Computed values

| Crystal | Symmetry | System | Theory | Remark | Result |
|---|---|---|---|---|---|
| low-cristobalite SiO2(101) (single-silanol coverage: 4.9 nm⁻²) | - | band of the O-H stretch of weakly hydrogen-bonded OH bonded to Si (the lower in wavenumber of 2 such; one mode per cell) at the reacting site before the step Hf-O-H* + AlMe3 → Hf-O-AlMe2* + CH4 (earlier: HfCl4 binds at O-H and loses Cl as HCl, then H2O replaces the grafted group's Cl with OH, releasing HCl (three times)), in-plane cell area of 1.6 nm² | DFT-PBEsol | not checked against measurements | infrared intensity (per cell, field normal to the surface) 14 km/mol |
| the reaction Ru(acac)2(CO)2(g) + 10/3 O3(g) → Ru(s) + 4 CO2(g) + 8 CO(g) + 7 H2(g) | - | acac: acetylacetonate | ωB97M(2) with measured sublimation enthalpies | the same calculation in ωB97M-V missed its lab check | reaction enthalpy at 298 K -19.48 eV |
| orthorhombic RhSi | Pnma | sulfur interstitial migration, S kicks out Si and occupies its site during migration, slowest axis ∥ [100] | r2SCAN + harmonic transition-state theory | not checked against measurements; most of the impurity would be trapped at vacancies, so a measured diffusivity would be lower | log10 of the diffusivity in m²/s (100 °C) -25.7; log10 of the diffusivity in m²/s (400 °C) -16.8; log10 of the diffusivity in m²/s (800 °C) -12.7; activation energy of diffusion (Arrhenius slope at 400 °C) 1.47 eV; log10 of the diffusion prefactor D0 in m²/s (400 °C) -5.7 |
| chlorinated rutile TiO2(110), with 2.6 terminal Cl and 2.6 bridging Cl per nm² | - | recoil ejection of Cl from the surface, single trajectory, topmost Cl bonded to 1 surface Ti atom and given 4.646 eV of kinetic energy along the outward normal, 1.15 nm² supercell, T = 0 K | r2SCAN molecular dynamics | - | force pulling the Cl back (at 10.49 fs) 2.59 eV/Å; force pulling the Cl back (at 23.58 fs) 2.16 eV/Å; force pulling the Cl back (at 40.05 fs) 1.48 eV/Å; force pulling the Cl back (at 58.05 fs) 0.87 eV/Å; force pulling the Cl back (at 82.05 fs) 0.33 eV/Å |
| Ga2O3 with an amorphous structure | - | O atom (bonded to 3 Ga at 1.82 to 1.96 Å), quenched structure 6, no defects | r2SCAN with semicore states | such values missed their lab check; a learned potential made the glass | quadrupole coupling C_Q of ¹⁷O 4.61 MHz |
| Mo(110)/w-Al0.67Sc0.33N(0001)/Mo(110) capacitor in short circuit | - | 8 cation planes thick, ordered alloy with zigzag chains of the rarer cation, bcc Mo strained to fit the film, single domain, with 1/3 O added for each outermost cation at its top interface, polarized toward the top interface, at the interface that the polarization points toward | r2SCAN+rVV10 | not checked against measurements; an interface reacted | areal density of contacts from the film's Al to the electrode's Mo 8.4 per nm²; shortest length of contacts from the film's Al to the electrode's Mo 2.84 Å; mean length of contacts from the film's Al to the electrode's Mo 3.05 Å; areal density of contacts from the film's Sc to the electrode's Mo 14.5 per nm²; shortest length of contacts from the film's Sc to the electrode's Mo 2.92 Å; mean length of contacts from the film's Sc to the electrode's Mo 3.53 Å |
| low-density amorphous structure of InGaZnO4 at 5.24 grams per cubic centimetre | - | O atom (neighbours Ga at 1.85 Å (which has 4 O), Zn at 1.98 Å (4 O), In at 2.17 Å (6 O)), quenched structure 8, no defects, broadening of 1 eV, energy axis shifted so the ZnO peak matches experiment | LAK with a full core hole on r2SCAN geometries | such values missed their lab check; a learned potential made the glass | onset of the O K-edge absorption (where the cross-section reaches 0.25 Mb) 531.39 eV; centroid of the O K-edge absorption (over 528 to 548 eV) 538.33 eV; peak energy of the O K-edge absorption (1st of 2 peaks) 535.3 eV; peak energy of the O K-edge absorption (2nd of 2 peaks) 537.5 eV |
| GaAs | - | C(As)-V(As) pair, charge +1, spin 1/2, about Cs symmetry, nucleus: C with 4 Ga at 1.98 to 2.08 Å, part of the defect, 6.28 Å from the atom with the most spin | PBEsol on HSE06 geometries | this charge is never the stable one | isotropic ¹³C hyperfine coupling a 2.71 MHz; axial ¹³C hyperfine coupling b (A∥ = a + 2b) 0.29 MHz; net spin on the atom (in its Voronoi cell) 0.002 electrons |
| HfCl4 + SiF4 → HfCl3F + SiClF3 (gas-phase ligand exchange) | - | - | ωB97M-V//ωB97X-D3(BJ) | not checked against measurements; part of the path wasn't followed, so the barrier may be higher | transition-state enthalpy at 298 K (relative to the separated reactants, singlet path) 60.4 kJ/mol |
| ZnO | - | point defect Ce(Zn), q = +2 | DFT-r2SCAN | - | displacement of Ce from the lattice site 0.19 Å |
| gaseous Ru(vtms)(CO)3 | - | name: tricarbonyl(vinyltrimethylsilane)ruthenium | ωB97M-V//ωB97X-D3(BJ) | not checked against measurements | vertical ionization energy 7.67 eV; adiabatic ionization energy 6.80 eV; vertical electron affinity 0.23 eV; adiabatic electron affinity (the anion is rearranged) 1.58 eV; anion vertical detachment energy (the anion is rearranged) 2.28 eV |
| bixbyite In2O3 | Ia-3 | Mg(In)-Mo(In) pair, energetically preferred configuration in each charge state | DD-r2SCAN | not checked against measurements | lowest principal value of the elastic dipole (positive if it expands the crystal) (charge +2, Fermi level at the valence band top) -7.5 eV; middle principal value of the elastic dipole (positive if it expands the crystal) (charge +2, Fermi level at the valence band top) -6.8 eV; highest principal value of the elastic dipole (positive if it expands the crystal) (charge +2, Fermi level at the valence band top) -6.1 eV |
| SnS-type monolayer of SnSiTe2 (Si and Te above, Sn and Te below) | - | PE phase, fully optimized cell | r2SCAN+rVV10 | not checked against measurements | energy relative to the polar form 126.46 meV per 4-atom cell |
| amorphous In-Zn oxide (In:Zn = 2:1) | - | O atom (bonded to 2 In and 1 Zn; to 3 In and 1 Zn without the defect; 2.86 Å from the defect) at interstitial H (charge -1; as H on metal; nearest metals In at 1.8 Å, In at 1.9 Å, Zn at 2.9 Å, In at 3.0 Å and In at 3.2 Å) | HSE06 on r2SCAN geometries | such values missed their lab check; a learned potential made the glass; usually not the lowest form at this charge | quadrupole coupling C_Q of ¹⁷O 3.84 MHz |
| tetragonal CuAl2 | I4/mcm | vacancy-mediated migration of potassium, Al-site substitutional–vacancy pair, vacancy also on the Al site | DFT-r2SCAN | not checked against measurements | solute-vacancy binding energy (positive if they attract) 1.40 eV |
| stack of two antiparallel MgI2 monolayers slipping from the AbC AcB to the AbC BaC stacking sequence | - | anion positions in capital letters, lowest atomic plane first | r2SCAN+rVV10 | not checked against measurements | energy of a shear domain wall (Frenkel-Kontorova model) 0.428 eV/nm; energy of a tensile domain wall (Frenkel-Kontorova model) 0.707 eV/nm; width of a tensile domain wall (Frenkel-Kontorova model) 5.86 nm |
| amorphous In-Ga-Zn oxide (In:Ga:Zn = 1:3:6) | - | Zn atom (bonded to 4 O at 1.89 to 2.06 Å), defect-free, quenched sample 7 | r2SCAN with semicore states | such values missed their lab check; a learned potential made the glass | quadrupole coupling C_Q of ⁶⁷Zn 28.5 MHz |
| ZrN | Fm-3m | Os migration by the vacancy mechanism, on N's site, paired with a vacancy of N, rich limits set by the pure elements or spontaneous vacancies, ignoring other compounds | PBEsol on r2SCAN geometries | the same calculation in r2SCAN missed its lab check; diffusion in real samples may be far faster | activation energy of diffusion with equilibrium vacancies (Zr-rich) 3.13 eV; activation energy of diffusion with equilibrium vacancies (N-rich) 6.11 eV |
| a shorted capacitor of polar (Pca21) ZrO2 (111) between Ru(0001) electrodes | - | 6 cation planes thick, hcp Ru strained to fit the film, abrupt single-domain model, polarization counted from cubic fluorite, with 1 O added for each outermost cation at its top interface, polarized toward the top interface | TASK on r2SCAN+rVV10 geometries | not checked against measurements | out-of-plane electric field in the film (negative if it opposes the polarization) 4.2 MV/cm |
| amorphous Ga-Zn oxide (Ga:Zn = 1:1) | - | O atom (neighbours Ga at 1.87 Å (which has 4 O), Zn at 1.99 Å (4 O), Zn at 2.04 Å (4 O), Zn at 2.08 Å (4 O)), defect-free, quenched sample 8 | DFT-r2SCAN | not checked against measurements; a learned potential made the glass | initial-state O 1s binding-energy shift (relative to its element's mean in the defect-free film) 0.24 eV |
| a single Cu adatom on Ta(110) with Bi in a quarter of its top layer | - | - | r2SCAN+rVV10 | probably depends on the cell's size; the added element's arrangement is assumed | distance to the nearest Ta atom (at the easiest hop's saddle) 2.42 Å; height above the clean surface's outermost atom (at the easiest hop's saddle) 1.37 Å; Bader charge (at the easiest hop's saddle) -0.30 e; magnitude of its Hirshfeld spin moment (at the easiest hop's saddle) 0.00 μB |
| amorphous In-Zn oxide (In:Zn = 5:1) | - | O atom (bonded to 4 In; 2.70 Å from the defect) at an O vacancy with one H 3.7 Å away (charge -1; as H on metal; the missing O was bonded to 3 In; the metals nearest to the vacant site are In at 1.9 Å, In at 2.0 Å, In at 2.4 Å, In at 2.7 Å and Zn at 4.0 Å) | LAK on r2SCAN geometries | such values missed their lab check; a learned potential made the glass; the structure isn't a minimum in HSE06; it may ionize in a larger cell; metals trap two of the electrons, and in HSE06 such forms are almost never as stable as charge +1 | quadrupole coupling C_Q of ¹⁷O -2.55 MHz |
| the reactant complex of the gas-phase protolysis Ti(CH3O)2F2 + CH3OH → Ti(CH3O)3F + HF | - | singlet | PBE0-D3(BJ)//ωB97X-D3(BJ) | not checked against measurements | enthalpy at 298 K relative to the separated reactants -39.9 kJ/mol |
| first intermediate in Si–O bond rupture by aqueous OH⁻ attack on a Si(OH)F2–OSiH3 cluster representing SiO2 | - | 4 further explicit waters, etchant at 1 mol/L, associative path; at this point: adduct | B3LYP-D4/C-PCM | - | Si-O distance (bond to the leaving group) 1.657 Å |
| aqueous cleavage of the Si-O bond of Si(CH3)(OH)2-OSiH3 (a cluster model of a low-k organosilicate) by H2O2 (keeping its O-O bond) | - | 3 extra explicit H2O, [etchant] = 1 M, associative pathway | ωB97M-V/SMD//B3LYP-D4 | this method missed its lab check | electronic energy of the product complex relative to the separated reactants -21.5 kJ/mol |
| aqueous reaction HOCl + H16OSi10 (SMILES O[SiH]1[SiH]2[SiH2][SiH]3[SiH2][SiH]([SiH2]2)[SiH2][SiH]1[SiH2]3) → HCl + H16O2Si10 (SMILES O[Si]1(O)[SiH]2[SiH2][SiH]3[SiH2][SiH]([SiH2]2)[SiH2][SiH]1[SiH2]3) | - | 1 M undissociated species in pure water, implicit solvent only | r2SCAN-D4/SMD//B3LYP-D4 | checked against only a few measurements | Gibbs energy of reaction at 25 °C -346.5 kJ/mol |
| Ti diffusion along the Rh(111)/N-terminated TiN(111) coincidence interface | - | 16:13 surface unit cells, twist angle 13.9°, in-plane strain in TiN of -0.4% and -0.4% | DFT-PBEsol | the same calculation in r2SCAN missed its lab check; an idealized interface | segregation energy from its most stable site in bulk Rh (negative if bound) -1.44 eV |
| reaction MoOCl4(g) + 4 SiH2I2(g) → MoSi2(s) + SiCl4(g) + SiI2(g) + H2O(g) + 6 HI(g) | - | - | CCSD(T) with measured sublimation enthalpies and rev-vdW-DF2's formation energy of the solid | - | reaction enthalpy at 298 K -0.73 eV |
| gaseous TeO2F2 | - | name: difluorodioxotellurium | binary-encounter-Bethe (BEB) theory on Hartree-Fock orbitals with an ωB97M-V threshold | this method missed its lab check | peak total electron-impact ionization cross section 7.32 Å² |
| Mo(acac)3 adsorbed on Mo(110) precovered with 6.8 NH per nm² | - | 1.75 nm² cell, acac: acetylacetonate | rev-vdW-DF2 | this method missed its lab check on clean surfaces | adsorption energy (negative if bound) -4.25 eV; change in adsorption energy from the clean surface (positive if weaker) 2.58 eV |
| Si–Si bond cleavage by water in the Si cluster model SiF3-SiH2SiH3 in the aqueous phase | - | associative pathway in pure water, 3 extra explicit H2O | DLPNO-CCSD(T)/CBS//B3LYP-D4 plus ωB97M-V/SMD solvation | this method missed its lab check | Gibbs energy of the reactant complex relative to the separated reactants (25 °C) 24.8 kJ/mol; Gibbs energy of the first transition state relative to the separated reactants (Si-O forms and H transfer, 25 °C) 54.2 kJ/mol; Gibbs energy of the intermediate relative to the separated reactants (adduct, 25 °C) 22.0 kJ/mol; Gibbs energy of the second transition state relative to the separated reactants (Si-Si breaks and 3 H transfers, 25 °C) 101.1 kJ/mol; Gibbs energy of the product complex relative to the separated reactants (25 °C) -81.0 kJ/mol |
| the reaction TiCl4* + Al* → TiCl3* + AlCl* on Al-terminated Al3Ti(110) precovered with 17.1 Al per nm² | - | 1.4 nm² cell | harmonic transition-state theory on optB88-vdW//rev-vdW-DF2 | the same calculation in rev-vdW-DF2 missed its lab check on clean surfaces' barriers; includes a transfer of charge that depends on the cell, and is probably overstated; the surface itself rearranges; the layer rearranges into a higher form than its reference, and a lower one may exist; the path may rise further; only an estimate, as no saddle converged; may be too fast, as any rise to the separated fragments isn't counted | log10 of the forward rate constant in s⁻¹ (200 °C, per site at unit coverages) 8.5; log10 of the forward rate constant in s⁻¹ (300 °C, per site at unit coverages) 9.2; log10 of the forward rate constant in s⁻¹ (400 °C, per site at unit coverages) 9.7 |